Ta₂NbCN₂ (space group P3m1), B-on-N substitution (next to 6 Ta), substituted fraction x = 1/8
functional: MACE-MPA-0 (machine-learned potential)
substitution energy: 2.12 eV

h-YInO₃, Pb-on-In substitution, substituted fraction x = 1/6
functional: LDA
remark: doubtful: it includes the strain energy of another functional's geometry
substitution energy: 2.45 eV

YRh₂Zn₃ (space group P6/mmm), Li-on-Zn substitution, substituted fraction x = 1/18
functional: r2SCAN
substitution energy: 0.60 eV

Sc₄InAlN₆ (space group Pmm2), Sb-on-N substitution (site 1 of 6), substituted fraction x = 1/24
functional: optB86b-vdW
remark: doubtful: it includes the strain energy of another functional's geometry
substitution energy: 7.47 eV

Sr4Zn (space group I4/mmm), Ga substituting for Zn, 1 in 5
functional: AM05
substitution energy: -1.08 eV

Sc₃MoO₆ (space group R3̄), La-on-Sc substitution, substituted fraction x = 1/12
functional: r2SCAN
substitution energy: 1.05 eV

RbICl₆ (space group C2/m), Br-on-Cl substitution (site 1 of 2), substituted fraction x = 1/24
functional: SCAN+rVV10
remark: doubtful: it includes the strain energy of another functional's geometry
substitution energy: 0.30 eV

NaICl₂ (space group R3̄m), Te-on-I substitution, substituted fraction x = 1/7
functional: LDA
remark: doubtful: it includes the strain energy of another functional's geometry
substitution energy: 1.39 eV

ZnGeSn₂O₆ (space group R3), Bi-on-Ge substitution, substituted fraction x = 1/4
functional: PET-MAD-S 1.6 (machine-learned potential)
substitution energy: -0.37 eV

Ta₂PdS₆ (space group C2/m), Cl-on-S substitution (site 2 of 3), substituted fraction x = 1/18
functional: r²SCAN+D3(BJ)-ATM
substitution energy: -0.02 eV

CdInSbS (space group R3m), Cu-on-Cd substitution, substituted fraction x = 1/7
functional: GAM
remark: doubtful
substitution energy: 1.18 eV

SrCuTaS₄ (space group P2₁/m), Pd-on-Cu substitution, substituted fraction x = 1/4
functional: HSE06
substitution energy: 0.53 eV

trigonal GeSb₄Te₇, Si-on-Sb substitution (site 1 of 2), substituted fraction x = 1/16
functional: HSE06
remark: doubtful: it includes the strain energy of another functional's geometry
substitution energy: 0.91 eV

Ca₂Au₃InAl₄ (space group P4̄m2), Cd-on-In substitution, substituted fraction x = 1/4
functional: r²SCAN+SOC
substitution energy: 0.22 eV

Ti₅In₆ (space group C2/m), vanadium-on-Ti substitution (site 2 of 3), substituted fraction x = 1/15
functional: HSE06
substitution energy: -1.25 eV

Cu₄Zn₄Al (space group I4/mmm), Hg-on-Zn substitution, substituted fraction x = 1/12
functional: LDA
remark: doubtful: it includes the strain energy of another functional's geometry
substitution energy: 0.41 eV

Sn2PtS2Se4 (space group P3m1), As substituting for S (next to 3 Pt), 1 in 8
functional: SevenNet-0 (machine-learned potential)
remark: doubtful: it includes the strain energy of another functional's geometry
substitution energy: 0.19 eV

D0c Pt₃Al, Cr-on-Al substitution, substituted fraction x = 1/8
functional: HSE06
substitution energy: 2.33 eV

Y₄As₃Te (space group Pmmm), P-on-Te substitution, substituted fraction x = 1/4
functional: r2SCAN
remark: doubtful
substitution energy: -0.77 eV

A15 V3Pd (space group Pm-3n), Pt substituting for V, 1 in 24
functional: r²SCAN+SOC
substitution energy: -0.94 eV

YSi3 (space group I4/mmm), Mo substituting for Y (12-fold site), 1 in 8
functional: r²SCAN+D3(BJ)
substitution energy: 3.49 eV

Cs₂Ca₂PAs (space group P4mm), La-on-Ca substitution, substituted fraction x = 1/8
functional: HSE06
remark: doubtful: it includes the strain energy of another functional's geometry
substitution energy: 0.70 eV

delafossite CuAlO2 (space group R-3m), Rh substituting for Al, 1 in 7
functional: AM05
remark: doubtful: it includes the strain energy of another functional's geometry
substitution energy: 5.61 eV

In₂GaAlAs₄ (space group R3m), Ge-on-Al substitution, substituted fraction x = 1/4
functional: SevenNet-l3i5 (machine-learned potential)
substitution energy: 1.15 eV

cubic Y₂O₃ (space group Ia3̄), Ru-on-Y substitution (site 1 of 2), substituted fraction x = 1/16
functional: optB88-vdW
remark: doubtful: it includes the strain energy of another functional's geometry
substitution energy: 8.53 eV

VIr₂Zn (space group P4/mmm), Cu-on-Zn substitution, substituted fraction x = 1/8
functional: r²SCAN+SOC
substitution energy: 0.75 eV

Hf₂TaS₄Se₂ (space group P3m1), Y-on-Ta substitution, substituted fraction x = 1/4
functional: rVV10
substitution energy: -2.63 eV

tetragonal SnO, Mo-on-Sn substitution, substituted fraction x = 1/16
functional: r2SCAN
remark: doubtful: it includes the strain energy of another functional's geometry
substitution energy: 1.96 eV

CuAu-type NbIr, Cd-on-Ir substitution, substituted fraction x = 1/16
functional: r2SCAN
substitution energy: 1.52 eV

BaAg₂SiSTe₃ (space group P1), P-on-S substitution, substituted fraction x = 1/4
functional: r2SCAN
remark: doubtful: it includes the strain energy of another functional's geometry
substitution energy: 1.74 eV

LaPd2SbP (space group Cmme), Ag substituting for Pd (5-fold site), 1 in 12
functional: r2SCAN
substitution energy: 1.53 eV

Ti₅Rh₃ (space group P6₃/mcm), Zr-on-Ti substitution (8-fold site), substituted fraction x = 1/20
functional: PBEsol
substitution energy: 0.49 eV